First-principles data

| Compound | Space group | Case | Method | Remark | Result |
|---|---|---|---|---|---|
| OCHCHCO(a) → OCCHCO(a) + H(a) on the Co(0001) facet | - | - | harmonic transition-state theory on RPBE//rev-vdW-DF2 | - | log10 k_fwd (s⁻¹) at 200 °C 11.8; log10 k_fwd (s⁻¹) at 300 °C 12.1; log10 k_fwd (s⁻¹) at 400 °C 12.3; lg(k_rev/s⁻¹) at 300 °C, site-normalised, unit coverages 8.4; log10 of the reaction probability per gas-surface collision at 300 °C -3.5 |
| bare Cu(111) facet | - | reaction WCl5 → WCl4* + Cl* (dissociative adsorption), cell cross-section 0.88 nm² parallel to the surface | transition-state theory on rev-vdW-DF2//r2SCAN+rVV10 | r2SCAN+rVV10 missed its lab check on barriers | log10(k/s⁻¹) from the adsorbed state at 100 °C 9.5; log10(k/s⁻¹) from the adsorbed state at 200 °C 10.1; log10(k/s⁻¹) from the adsorbed state at 300 °C 10.6; log10(k/s⁻¹) from the adsorbed state at 400 °C 10.9 |
| t-Hf0.5Zr0.5O2:Sc (P42/nmc) with 12.5% Sc on the cation sublattice and 3.12% charge-compensating V_O on the O sublattice | - | in-plane cell vectors of the polar phase's (001) plane scaled by 0% biaxial strain, own orientation of lowest energy, one special quasi-random Hf14Zr14Sc4O62 cell | r2SCAN+rVV10 | - | cell volume normalised by the number of cation sites 33.24 Å³; half the trace of the in-plane stress tensor (tensile positive) 1.6 GPa |
| one Nb adatom on a free-standing one-layer h-BN sheet with a single B vacancy whose 3 rim atoms are O in place of the host atoms | - | at its adsorption site | r2SCAN+rVV10 | this method missed its lab check | distance from the sheet's mid-plane 2.15 Å |
| monoclinic HfO2 | P21/c | C on Hf's site | DD-RSH-CAM | a charge may not be stable; the carriers may be the host's own | (3+/4+) transition level above the valence band 0.11 eV; (3+/4+) transition level below the conduction band 6.68 eV |
| amorphous-phase InGaZnO4 | - | Zn atom (bonded to 4 O; 3.67 Å from the defect) at an O vacancy (charge +2; the missing O was bonded to 2 In and 2 Zn; nearest metals Zn at 2.2 Å, In at 2.4 Å, In at 2.4 Å, Ga at 3.0 Å and Zn at 3.5 Å) | r²SCAN | such values missed their lab check; a learned potential made the glass; includes a lasting rearrangement of the glass; the sign means little, as η is near 1 | ⁶⁷Zn quadrupolar coupling constant C_Q 9.2 MHz; quadrupolar asymmetry parameter ηQ 1 |
| a 3-atom Cu cluster on α-cristobalite SiO2(101) with 4.9 F per nm² | - | lowest form found, unreacted with the surface | GGA-PBEsol | the same calculation in r2SCAN+rVV10 missed its lab check; a cluster changed between flat and heaped in this method; the flat form isn't level | cluster binding energy per atom vs. separated adatoms on the surface (positive = bound) 1.47 eV; binding energy of one atom to the rest of the adsorbed cluster, relative to an isolated adatom (positive if bound) 1.72 eV; formation energy per metal atom (reference: bulk metal) 2.53 eV; binding energy per atom relative to free atoms (positive = bound) 1.55 eV |
| Ag3 cluster on Ir(111) | - | unreacted with the surface | r2SCAN+rVV10 | this method missed its lab check | energy of the heaped or upright form less the flat-lying form 1.28 eV |
| amorphous Al2O3 MIM capacitor with W(110) electrodes | - | model's 2 Al atoms bonded to three O and three W in the amorphous Al2O3 in a stack | PBEsol on r2SCAN geometries | atoms' shifts narrowly missed their lab check; one small model of the interface; the stack has a lower, rebuilt form; the shift's zero is unsure by a few tenths of an eV; the frozen core made Al's shifts 12% off in test molecules | site-averaged initial-state Al 2p XPS shift relative to the mean line 3 to 5.5 Å away from the metal in amorphous Al2O3 -0.24 eV; minimum initial-state ΔEB(Al 2p) relative to the mean EB at 3–5.5 Å from the metal in amorphous Al2O3 -0.28 eV; highest initial-state Al 2p chemical shift referenced to the mean peak position in amorphous Al2O3 between 3 and 5.5 Å from the metal -0.20 eV |
| TiC | Fm-3m | randomly placed Cl atoms on C sites, 12.0 per 100 lattice sites, or 24% of the C sites | LDA on PBEsol geometries | - | N(EF) 0.39 states/(eV atom) |
| pair of neutral Ca and Co atoms in vacuum | - | lowest electronic state identified | scalar-relativistic r2SCAN | - | E_HOMO at R = 1.8 Å -3.42 eV; E_HOMO at R = 2 Å -3.15 eV |
| amorphous-phase Ga2O3 | - | O atom (bonded to 3 Ga; 3.90 Å from the defect) at an O vacancy holding one H (charge +1; as H on metal; the missing O was bonded to 3 Ga; nearest metals Ga at 1.8 Å, Ga at 2.0 Å, Ga at 2.3 Å, Ga at 3.1 Å and Ga at 3.2 Å) | LAK on r2SCAN geometries | such values missed their lab check; a learned potential made the glass | C_Q (e²qQ/h) of ¹⁷O 4.17 MHz |
| Ru(0001)-(2×2) with 0.25 ML of O in hcp sites | - | C atom (bonded to 2 C and N) of intact adsorbed aniline, 0.99 nm⁻² coverage | r2SCAN+rVV10 | - | carbon–carbon bond length 1.39 Å; d(C–N) 1.43 Å; z − z(top heavy atom of the adsorbate-free surface) 1.9 Å |
| CdSe (cadmium selenide) | P6_3mc, No. 186 | deformation-type intrinsic stacking fault (I2) on (0001) | PBEsol on r2SCAN geometries | - | planar fault energy -3.0 mJ/m² |
| tetragonal (P42/nmc) phase of ZrO2 with cation-site Nb on 12.5% of cation sites and anion-site N on 6.25% of anion sites | - | no applied stress, one SQS realization with cell contents Zr28Nb4O60N4 | r2SCAN+rVV10 | this method missed its lab check | mean static relative permittivity at constant strain 45.5; lowest eigenvalue of the clamped static dielectric tensor 19.6; intermediate principal value of the clamped static dielectric tensor 54.3; highest principal component of the static clamped-strain permittivity 62.5 |
| gaseous Hf(NH2)2 | - | name: diamidohafnium | binary-encounter-Bethe (BEB) theory on Hartree-Fock orbitals with an ωB97M-V threshold | not checked against measurements; Hartree-Fock's electronic state may differ from DFT's; the spin-orbit correction may lower a closed shell slightly too much | peak value of the total electron ionisation cross-section Q_ion 10.8 Å²; E(σ_max) for electron-impact ionization 63 eV |
| F-terminated Si(100)-(2×1) (one F per dimer atom) | - | one impact of a neutral 15 eV Ar atom, incident along the normal, aimed at a point 0.1 Å from the highest Si atom, on a line that passes 0.59 Å from F 1.5 Å above the top and 0.10 Å from Si at the top, slab at 0 K, at the moment of the greatest force on the projectile | r²SCAN | not checked against measurements; one trajectory, not a mean | E_pot relative to the resting slab plus the isolated projectile 5.20 eV |
| amorphous gallium zinc oxide with an atomic Ga:Zn ratio of 2:1 | - | O atom (bonded to 2 Ga and 1 Zn; 3.85 Å from the defect) at an O vacancy holding two H (charge +2; as one H on metal and a hydroxyl; the missing O was bonded to 3 Ga; nearest metals Ga at 1.6 Å, Ga at 2.0 Å, Ga at 2.3 Å, Zn at 3.1 Å and Ga at 3.2 Å) | r²SCAN | not checked against measurements; a learned potential made the glass; without the cell's charged background, about 0.2 eV higher per unit of positive charge; with the core hole its sign may differ | O 1s binding energy shift in the initial-state approximation, relative to the O mean in the pristine film 0.04 eV; defect-induced initial-state shift in the O 1s binding energy of the same atom 0.20 eV |
| InP (indium phosphide) | - | antisite P on the In sublattice neighboring Si at the In position, charge +1, Cs symmetry, local vibrational mode: the 8th highest of 10 found about its light atoms, in a phonon gap | r²SCAN | its lab check passed, but had no case like this; the defect has a further local mode, which wasn't calculated; further local modes may be missing | harm. freq. 209 cm-1; harmonic vibrational frequency with silicon-30 substituted for the defect's silicon-28 atom 207 cm-1 |
| NF3 adsorbed on unsupported graphene | - | molecular adsorption, coverage 0.77 nm⁻² | r2SCAN+rVV10 | - | Bader charge on the adsorbate (net, positive for electron loss) -0.01 e; work function change upon adsorption -0.07 eV |
| rutile-structured TiO2 with Ti-site Sn substitution (1 in 8 f.u.) | - | stress-free, space group C2/m, the ideal rutile cell's axes a ≤ b, single domain at 0 K and fixed strain | LDA | the same calculation in r2SCAN+rVV10 missed its lab check; undoped rutile TiO2 comes out much too soft | smallest principal component of the static permittivity tensor 179; intermediate principal static relative permittivity 187; static relative permittivity εr (maximum principal value) 650 |
| gaseous Mo(NMe2)2⁺ | - | cation of: bis(dimethylamido)molybdenum | ωB97M-V//ωB97X-D3(BJ) | - | ground-state 2S + 1 value 4 |
| beta-Si3N4 | P63/m | Sb on N's site, charge -3, spin 1/2, on the N site with 3 Si at a mean 1.74 Å, about C1 symmetry, nucleus: Si with 4 N at 1.71 to 1.82 Å, 2.69 Å from the atom with the most spin | HSE06 | this charge is never the stable one; the isotropic part lacks core polarization | weakest principal silicon-29 hyperfine coupling -3.24 MHz; ²⁹Si principal hyperfine coupling constant (intermediate in magnitude) -3.43 MHz; ²⁹Si HF tensor principal value Aii (largest in magnitude) -16.6 MHz |
| CH2CHCH2-covered Mo(110) | - | 1.12 nm² of surface per periodic cell | optB88-vdW//rev-vdW-DF2 | - | ΔEf per adsorbate at 0.9 nm^-2 vs. CH4(g) and H2(g), mean 1.24 eV; ΔEf per adsorbate at 1.8 nm^-2 vs. CH4(g) and H2(g), mean 1.24 eV; ΔEf per adsorbate at 2.7 nm^-2 vs. CH4(g) and H2(g), mean 1.27 eV; ΔEf per adsorbate at 3.6 nm^-2 vs. CH4(g) and H2(g), mean 1.39 eV; ΔEf per adsorbate at 4.5 nm^-2 vs. CH4(g) and H2(g), mean 1.75 eV; ΔEf per adsorbate at 5.3 nm^-2 vs. CH4(g) and H2(g), mean 2.21 eV |